Simulation summary

| formula | symmetry | method | result |
|---|---|---|---|
| orthorhombic LaNi₂GeN | No. 63 | r²SCAN | optical absorption per unit volume of a small spherical particle in water between 400 and 700 nm 23 μm²/μm³; optical absorption per unit volume of a small spherical particle in water between 700 and 1350 nm 6.0 μm²/μm³ |
| monoclinic MoZn₁₃ | No. 12 | r²SCAN | worst-axis ρ0λ 34.0 ×10⁻¹⁶ Ω m² |
| tetragonal Ac₃Ta₂N₅S₂ | No. 139 | r²SCAN | Ta-site Vzz 34.3 ×10²¹ V/m²; η of the EFG at Ta 0.00; abs(CQ) for Ta 2631 MHz; highest pure quadrupole resonance frequency of tantalum 564 MHz; S-site Vzz 3.07 ×10²¹ V/m²; η of the EFG at S 0.00 |
| cubic YMg₇ | No. 225 | r²SCAN | Drude plasma energy ħΩ_p 5.52 eV; root-mean-square Fermi velocity 7.39 ×10⁵ m/s; ρ0λ product 13.1 ×10⁻¹⁶ Ω m²; current spin polarization -36 % |
| rhombohedral SrCa₂Ag₂Sn₂ | No. 166 | r²SCAN | Im ε_inter at ħω = 0.5 eV 0.88; Im ε_inter at ħω = 0.75 eV 0.06; Im ε_inter at ħω = 1 eV 3.8; Im ε_inter at ħω = 1.25 eV 9.6; Im ε_inter at ħω = 1.5 eV 7.6; Im ε_inter at ħω = 2 eV 23 |
| cubic Na₃VSe₄ | No. 215 | r²SCAN+rVV10 shifted to the HSE06 gap | n∞ 1.85; electronic contribution to the dielectric constant 3.43; refractive index at 589 nm 2.05; direct optical absorption onset E_onset at 1 μm⁻¹ 2.78 eV; calculated absorption edge offset above Eg 0.19 eV; direct optical absorption onset E_onset at 10 μm⁻¹ 2.81 eV |
| tetragonal ScIrGa₅ | No. 123 | r²SCAN | average partial charge on scandium by Bader partitioning 1.45 e; average partial charge on iridium by Bader partitioning -1.47 e; average partial charge on gallium by Bader partitioning 0.00 e |
| orthorhombic Y₆ZnSi₂ | No. 71 | r²SCAN | optical absorption per unit volume of a small spherical particle in water between 400 and 700 nm 18 μm²/μm³; optical absorption per unit volume of a small spherical particle in water between 700 and 1350 nm 6.1 μm²/μm³ |
| CsLiHfF6 | P-31c | r²SCAN | energy separation ΔE to the next valence band 0.02 eV |
| monoclinic LaCuC | No. 12 | r²SCAN | optical absorption per unit volume of a small spherical particle in water between 400 and 700 nm 25 μm²/μm³; optical absorption per unit volume of a small spherical particle in water between 700 and 1350 nm 8.0 μm²/μm³ |
| tetragonal Sr₅Mg | No. 123 | r²SCAN | mean Bader atomic volume of strontium 47.9 Å3; mean Bader atomic volume of magnesium 61.7 Å3 |
| tetragonal ZrTaFe₂ | No. 123 | r²SCAN | total magnetic moment per atom 0.00 μB per atom |